Calculated properties

ScBiSb2Se2Te4, sheet, +1.5% uniaxial strain along a shortest lattice vector; PBE (remark: doubtful); ionization potential (IP): 5.5 eV
InGaSSe, sheet; HSE06; ionization potential (IP): 6.3 eV
Al6Te3SeS2, 2D slab; LDA (remark: doubtful); ionization potential (IP): 5.7 eV
GeTe, 2D slab; rev-vdW-DF2; ionization potential (IP): 4.4 eV
SnTiHf2S8, 2D slab, +0.5% in-plane uniaxial strain perpendicular to the shortest lattice vector; HSEsol; ionization potential (IP): 6.9 eV
AlBP2, sheet; PBE0@PBE; ionization potential (IP): 6.0 eV
ZrSe2, 2D slab; PBE; ionization potential (IP): 5.6 eV
MoWS2Se2, 2D slab; r²SCAN; ionization potential (IP): 5.6 eV
ordered BiBr1.5I1.5, 2D slab, uniaxial strain of +4.8% in the sheet plane, transverse to the shortest primitive vector, no Poisson relaxation; r²SCAN (remark: doubtful); ionization potential (IP): 7.1 eV
Ge2SSe, sheet, +2.4% biaxial strain in its plane; PBE; ionization potential (IP): 5.0 eV
GeSc2Te4, sheet; PBE; ionization potential (IP): 5.4 eV
YSnSbTe4, 2D slab, in the SnBiSbTe4 lattice; HSE03 (remark: doubtful); ionization potential (IP): 6.3 eV
Sn3CdO4, 2D slab, -2% in-plane uniaxial strain perpendicular to the shortest lattice vector; LDA (remark: doubtful); ionization potential (IP): 4.5 eV
MoSeTe, 2D slab; PBEsol (remark: doubtful); ionization potential (IP): 5.5 eV
BO2N, 2D slab, -1% in-plane uniaxial strain perpendicular to the shortest lattice vector; PBEsol (remark: doubtful); ionization potential (IP): 7.5 eV
Sb3GaSe4Te2, 2D slab, strained -0.5% along both in-plane axes; PBE (remark: doubtful: the k-points may have missed a band edge, or a crossing of bands); ionization potential (IP): 5.1 eV
PbMgO2, 2D slab, strained +1.5% along both in-plane axes; PBEsol (remark: doubtful); ionization potential (IP): 4.6 eV
NbSeSBr2, sheet; PBEsol; ionization potential (IP): 5.2 eV
ordered GeS1.5Se0.5, 2D slab, in the Sn2S3Se lattice; PBEsol (remark: doubtful); ionization potential (IP): 6.4 eV
BiSbSe2Te, sheet, -1% biaxial strain in its plane; optB86b-vdW; ionization potential (IP): 5.7 eV
AlCrBr6, 2D slab; PBEsol; ionization potential (IP): 6.4 eV
AuHO2, 2D slab; PBE (remark: doubtful); ionization potential (IP): 6.4 eV
WSe2, 2D slab, strained +1% along both in-plane axes; PBEsol; ionization potential (IP): 5.2 eV
CNH6F, 2D slab; rev-vdW-DF2 (remark: doubtful); ionization potential (IP): 7.7 eV
SnGeSeTe, 2D slab, uniaxial Δa/a0 = -1.6%, with a the shortest lattice vector; rSCAN (remark: doubtful); ionization potential (IP): 4.1 eV
SbI3, sheet; PW91; ionization potential (IP): 6.1 eV
ordered W0.5Mo0.5O3, 2D slab, strained -0.75% along both in-plane axes; r²SCAN (remark: doubtful); ionization potential (IP): 8.3 eV
HfS2, 2D slab, uniaxial Δa/a0 = +1%, with a the shortest lattice vector; PBE; ionization potential (IP): 6.4 eV
Bi4Sb2Te9, 2D slab, strained +1% along both in-plane axes; HSE06; ionization potential (IP): 5.5 eV
MoS2, 2D slab, strained +0.5% along both in-plane axes; HSE06; ionization potential (IP): 6.4 eV
SnBiGaSe4, sheet, on the lattice of SnBiSbSe4; HSE03 (remark: doubtful); ionization potential (IP): 5.7 eV
Bi3SbSe6, 2D slab, +1% in-plane uniaxial strain perpendicular to the shortest lattice vector; PBE; ionization potential (IP): 5.5 eV